Simulation summary

We ran EAM (force field) on Co<sub>2</sub>Pd<sub>3</sub>Pt<sub>3</sub> (Fmmm, #69) (remark: not the ground state) and found that its elastic Debye temperature θ<sub>D</sub> is 307.4 K.